Simulation summary

Task: estimate the Boltzmann transport at a constant relaxation time (r2SCAN's bands fitted to HSE06's, with spin-orbit coupling) result for BaSe2 (space group C2/c, No. 15) (temperature: 600, bands: hse06, doping: 19).
Answer: thermoelectric power from the band structure alone for 10¹⁹ holes/cm³ at 600 K 517 μV K⁻¹, m*_cond (10¹⁹ holes/cm³, 600 K) 1.61 m_0, N_v*K* for 10¹⁹ holes/cm³ at T = 600 K 2.3, maximum p-type power factor at 600 K (τ = 10 fs) 28.0 μW/(cm K²), (S²σ)_max for hole doping along the highest-PF axis (CRTA, τ = 10 fs, T = 600 K) 52.4 μW/(cm K²) and p-type power factor anisotropy at 600 K (best-axis peak over worst-axis value at the same doping) 12.2

Q: What does Boltzmann transport at a constant relaxation time (r2SCAN's bands fitted to HSE06's, with spin-orbit coupling) give for CsNaSn2Sb2 (space group P3m1) (temperature: 600, bands: hse06, doping: 19)?
A: The thermoelectric power from the band structure alone for 10¹⁹ holes/cm³ at 600 K is 217 μV K⁻¹, the m*_cond (10¹⁹ holes/cm³, 600 K) is 0.27 m_0, the N_v*K* for 10¹⁹ holes/cm³ at T = 600 K is 1.1, the maximum p-type power factor at 600 K (τ = 10 fs) is 7.1 μW/(cm K²), the (S²σ)_max for hole doping along the highest-PF axis (CRTA, τ = 10 fs, T = 600 K) is 13.4 μW/(cm K²) and the p-type power factor anisotropy at 600 K (best-axis peak over worst-axis value at the same doping) is 3.6.

Task: estimate the Boltzmann transport at a constant relaxation time (r2SCAN's bands fitted to HSE06's, with spin-orbit coupling) result for PdBr2 (space group Pnnm, No. 58) (temperature: 600, bands: hse06, doping: 19).
Answer: thermoelectric power from the band structure alone for 10¹⁹ holes/cm³ at 600 K 486 μV K⁻¹, m*_cond (10¹⁹ holes/cm³, 600 K) 1.90 m_0, N_v*K* for 10¹⁹ holes/cm³ at T = 600 K 1.2, maximum p-type power factor at 600 K (τ = 10 fs) 23.3 μW/(cm K²), (S²σ)_max for hole doping along the highest-PF axis (CRTA, τ = 10 fs, T = 600 K) 45.3 μW/(cm K²) and p-type power factor anisotropy at 600 K (best-axis peak over worst-axis value at the same doping) 3.2

Q: What does Boltzmann transport at a constant relaxation time (r2SCAN's bands fitted to HSE06's, with spin-orbit coupling) give for Ba4PdAs2 (space group I-42d) (temperature: 600, bands: hse06, doping: 19)?
A: The thermoelectric power from the band structure alone for 10¹⁹ holes/cm³ at 600 K is 356 μV K⁻¹, the m*_cond (10¹⁹ holes/cm³, 600 K) is 0.44 m_0, the N_v*K* for 10¹⁹ holes/cm³ at T = 600 K is 2.4, the maximum p-type power factor at 600 K (τ = 10 fs) is 19.6 μW/(cm K²), the (S²σ)_max for hole doping along the highest-PF axis (CRTA, τ = 10 fs, T = 600 K) is 47.9 μW/(cm K²) and the p-type power factor anisotropy at 600 K (best-axis peak over worst-axis value at the same doping) is 8.7.

Task: estimate the Boltzmann transport at a constant relaxation time (r2SCAN's bands fitted to HSE06's, with spin-orbit coupling) result for Tl2In3Ga3Te14 (space group I-4) (temperature: 600, bands: hse06, doping: 19).
Answer: thermoelectric power from the band structure alone for 10¹⁹ holes/cm³ at 600 K 490 μV K⁻¹, m*_cond (10¹⁹ holes/cm³, 600 K) 2.17 m_0, N_v*K* for 10¹⁹ holes/cm³ at T = 600 K 1.1, maximum p-type power factor at 600 K (τ = 10 fs) 16.8 μW/(cm K²), (S²σ)_max for hole doping along the highest-PF axis (CRTA, τ = 10 fs, T = 600 K) 20.1 μW/(cm K²) and p-type power factor anisotropy at 600 K (best-axis peak over worst-axis value at the same doping) 2.0

Q: What does Boltzmann transport at a constant relaxation time (r2SCAN's bands fitted to HSE06's, with spin-orbit coupling) give for CdZnSb4 (space group P212121) (temperature: 600, bands: hse06, doping: 19)?
A: The thermoelectric power from the band structure alone for 10¹⁹ holes/cm³ at 600 K is 386 μV K⁻¹, the m*_cond (10¹⁹ holes/cm³, 600 K) is 1.00 m_0, the N_v*K* for 10¹⁹ holes/cm³ at T = 600 K is 1.0, the maximum p-type power factor at 600 K (τ = 10 fs) is 10.8 μW/(cm K²), the (S²σ)_max for hole doping along the highest-PF axis (CRTA, τ = 10 fs, T = 600 K) is 19.2 μW/(cm K²) and the p-type power factor anisotropy at 600 K (best-axis peak over worst-axis value at the same doping) is 5.5.

Task: estimate the Boltzmann transport at a constant relaxation time (r2SCAN's bands fitted to HSE06's, with spin-orbit coupling) result for CdSbAs (space group I212121) (temperature: 600, bands: hse06, doping: 19).
Answer: thermoelectric power from the band structure alone for 10¹⁹ holes/cm³ at 600 K 265 μV K⁻¹, m*_cond (10¹⁹ holes/cm³, 600 K) 0.32 m_0, N_v*K* for 10¹⁹ holes/cm³ at T = 600 K 1.3, maximum p-type power factor at 600 K (τ = 10 fs) 30.6 μW/(cm K²), (S²σ)_max for hole doping along the highest-PF axis (CRTA, τ = 10 fs, T = 600 K) 37.2 μW/(cm K²) and p-type power factor anisotropy at 600 K (best-axis peak over worst-axis value at the same doping) 1.4

Task: estimate the Boltzmann transport at a constant relaxation time (r2SCAN's bands fitted to HSE06's, with spin-orbit coupling) result for LiAuGa2Te4 (space group I-42m, No. 121) (temperature: 600, bands: hse06, doping: 19).
Answer: thermoelectric power from the band structure alone for 10¹⁹ holes/cm³ at 600 K 324 μV K⁻¹, m*_cond (10¹⁹ holes/cm³, 600 K) 0.52 m_0, N_v*K* for 10¹⁹ holes/cm³ at T = 600 K 1.3, maximum p-type power factor at 600 K (τ = 10 fs) 22.5 μW/(cm K²), (S²σ)_max for hole doping along the highest-PF axis (CRTA, τ = 10 fs, T = 600 K) 25.7 μW/(cm K²) and p-type power factor anisotropy at 600 K (best-axis peak over worst-axis value at the same doping) 1.5

Task: estimate the Boltzmann transport at a constant relaxation time (r2SCAN's bands fitted to HSE06's, with spin-orbit coupling) result for rocksalt LaN (temperature: 600, bands: hse06, doping: 19).
Answer: thermoelectric power from the band structure alone for 10¹⁹ holes/cm³ at 600 K 487 μV K⁻¹, m*_cond (10¹⁹ holes/cm³, 600 K) 0.71 m_0, N_v*K* for 10¹⁹ holes/cm³ at T = 600 K 5.5, maximum p-type power factor at 600 K (τ = 10 fs) 75.0 μW/(cm K²), (S²σ)_max for hole doping along the highest-PF axis (CRTA, τ = 10 fs, T = 600 K) 75.0 μW/(cm K²) and p-type power factor anisotropy at 600 K (best-axis peak over worst-axis value at the same doping) 1.0